Simulation summary

Q: What does r²SCAN give for tetragonal Ni2PdPt3 [P4/mmm]?
A: The logarithmic derivative of the magnetic moment with respect to volume is 0.54 and the bulk modulus (K) is 230 GPa.

Task: estimate the r²SCAN result for tetragonal FeMgZr2 [P4/mmm].
Answer: first-neighbor distance r(Zr–Fe) 2.78 Å and first-neighbor distance r(Mg–Zr) 3.15 Å

Task: estimate the HSE06 result for monoclinic F4ScTl [C2/c].
Answer: theoretical smallest direct gap 5.64 eV, bandgap calculated with spin–orbit coupling (SOC) 5.28 eV and theoretical lowest direct energy gap with spin–orbit effects 5.48 eV

Q: What does r2SCAN shifted to the HSE06 gap give for orthorhombic H6Rb2Zr [Ama2]?
A: The n∞ is 1.89, the high-frequency relative permittivity is 3.57, the index of refraction at 589 nm is 1.95, the static electronic birefringence is 0.090, the birefringence at a wavelength of 589 nm is 0.110 and the Abbe number is 20.

Q: What does r²SCAN give for tetragonal Au7Ba2Zn [P-4m2]?
A: The first-neighbor distance r(Au–Au) is 2.67 Å, the first-neighbor distance r(Au–Zn) is 2.70 Å and the first-neighbor distance r(Ba–Au) is 3.50 Å.

Q: What does r²SCAN give for orthorhombic N3VZn2 [Cmc21]?
A: The elastic stiffness constant C44 is 58.9 GPa, the elastic stiffness constant C55 is 61.3 GPa and the elastic stiffness constant C66 is 64.7 GPa.

Task: estimate the r²SCAN result for tetragonal Al4AuPt3Sr2 [P-4m2].
Answer: DOS at EF with SOC 0.49 per eV per atom

Task: estimate the r²SCAN result for the 193Ir Mössbauer spectrum of VCoIr2 [P4/mmm].
Answer: δIS (Ir, rel. to Ir metal) 1.13 mm/s

Task: estimate the r²SCAN result for monoclinic As3C3Mo2Nb4 [C2/c].
Answer: N(EF) 0.49 per eV per atom

Task: estimate the r²SCAN result for tetragonal BiPd14Y [P4/mmm].
Answer: main component Vzz of the EFG tensor at Y -1.95 ×10²¹ V/m², Y quadrupolar asymmetry parameter ηQ 0.00, main component Vzz of the EFG tensor at Bi -5.10 ×10²¹ V/m², Bi quadrupolar asymmetry parameter ηQ 0.00, magnitude of the Bi quadrupole coupling constant 52.1 MHz and highest-frequency Bi NQR line 8.68 MHz

Task: estimate the r2SCAN+rVV10 result for trigonal CaCl6KTl [P-31c].
Answer: theoretical lowest direct energy gap with spin–orbit effects 3.04 eV

Q: What does r2SCAN+rVV10 give for monoclinic GeLa2S5 [P21/c]?
A: The E_f is -1.73 eV per atom.

Task: estimate the r²SCAN result for LuPdZn [P-62m].
Answer: magnitude of the Zn quadrupole coupling constant 2.78 MHz and highest-frequency Zn NQR line 0.749 MHz

Task: estimate the r2SCAN+rVV10 shifted to the HSE06 gap result for SiOCl2 [P-1].
Answer: n∞ 1.61, high-frequency relative permittivity 2.60, index of refraction at 589 nm 1.63, static electronic birefringence 0.098, birefringence at a wavelength of 589 nm 0.104 and Abbe number 59

Q: What does r²SCAN give for cubic LaO6PtSr2 [Fm-3m]?
A: The 2p-projected electron count per O site in the occupied bands is 4.9 and the EF-referenced center of mass of the occupied O 2p partial DOS is -2.56 eV.

Task: estimate the r2SCAN+U result for rhombohedral La2NiO6Os [R-3].
Answer: energy above the convex hull 60 meV atom⁻¹, density 8.40 g/cm3 and heat of formation with spin-orbit effects included -2.531 eV per atom

Q: What does r²SCAN give for orthorhombic GaNiRh3 [Cmcm]?
A: The N(EF) is 0.97 per eV per atom.

Q: What does r2SCAN+U give for orthorhombic GdMnO3Rb [Cmcm]?
A: The energy above the convex hull is 108 meV atom⁻¹ and the density is 5.17 g/cm3.

Q: What does r²SCAN give for monoclinic Ga2O8Si2Sr [P21/c]?
A: The electron band mass is 0.47 m_e.

Q: What does r2SCAN shifted to the HSE06 gap+SOC give for trigonal Cl2F6Ga2Pb [P-3m1]?
A: The direct absorption onset at α = 1 μm⁻¹ is 5.86 eV, the theoretical blueshift of the absorption onset from the bandgap is 0.06 eV, the direct absorption onset at α = 10 μm⁻¹ is 6.14 eV, the optical absorption coefficient for vertical transitions at a wavelength of 589 nm is 0.00 per μm and the ideal solar conversion efficiency of a 0.5 micron thick PV cell without phonon-assisted absorption is 0.0 %.

Task: estimate the r²SCAN result for tetragonal AuBa2Ge3Pt4 [P-4m2].
Answer: ⟨q_Bader⟩(Ba) 1.34 e, ⟨q_Bader⟩(Pt) -0.83 e, ⟨q_Bader⟩(Au) -0.36 e and ⟨q_Bader⟩(Ge) 0.34 e

Task: estimate the r²SCAN result for Ir4InB4 [P42/n].
Answer: elastic stiffness constant C11 264 GPa, elastic stiffness constant C12 197 GPa, elastic stiffness constant C13 206 GPa, elastic stiffness constant C33 411 GPa, elastic stiffness constant C44 75.7 GPa and elastic stiffness constant C66 84.1 GPa

Task: estimate the r²SCAN result for orthorhombic Co3Ge5Sc2 [Cmc21].
Answer: average QTAIM atomic volume of Sc 10.6 Å3, average QTAIM atomic volume of Co 13.7 Å3 and average QTAIM atomic volume of Ge 17.0 Å3

Task: estimate the r²SCAN result for ZrTaAl [Imma].
Answer: V/N 19.2 Å³ per atom

Task: estimate the r²SCAN result for trigonal CdMnO6Pt [P-31c].
Answer: site-resolved magnetic moment (Mn) 2.41 Bohr magnetons, site-resolved magnetic moment (Pt) -0.44 Bohr magnetons and site-resolved magnetic moment (O) -0.18 Bohr magnetons

Task: estimate the r2SCAN+rVV10 result for Rb2Sc2As2O [I4/mmm].
Answer: VB1–VB2 splitting 0.30 eV

Task: estimate the r²SCAN result for Ni3PdSi4 [Pmm2].
Answer: E_f -0.39 eV per atom

Task: estimate the r²SCAN result for tetragonal Ag2BaSn2 [I4/mmm].
Answer: color coordinate L* 73, redness (a*) 0.00, CIELAB b* -5 and colour coordinate C* (CIELAB) 5

Q: What does r²SCAN give for tetragonal AgCIrSr2 [P4/mmm]?
A: The Sr 4d partial density of states at the Fermi level per eV per Sr atom is 0.41, the Ir 5d partial density of states at the Fermi level per eV per Ir atom is 0.30, the Ag 4d partial density of states at the Fermi level per eV per Ag atom is 0.015 and the C 2p partial density of states at the Fermi level per eV per C atom is 0.23.

Task: estimate the r2SCAN+rVV10 result for monoclinic As2Cl8Rb [C2/m].
Answer: DOS effective mass md* of the conduction band 8.8 m_e, conduction-band effective DOS at 300 K 6.5e+20 per cm³, energy offset of the next same-spin conduction band 2.58 eV, hole effective mass 19 m_e, density of states effective mass of holes 11 m_e and valence band effective density of states Nv at 300 K 9.5e+20 per cm³

Task: estimate the r²SCAN result for orthorhombic Au5SnY6 [Cmmm].
Answer: 400–700 nm absorption cross section per volume of a sphere in water in the small-particle limit 22 μm²/μm³ and 700–1350 nm absorption cross section per volume of a sphere in water in the small-particle limit 8.0 μm²/μm³

Q: What does r²SCAN give for CaSc3Ru2 [P4/mmm]?
A: The ⟨q_Bader⟩(Ca) is 0.96 e, the ⟨q_Bader⟩(Sc) is 1.23 e and the ⟨q_Bader⟩(Ru) is -2.04 e.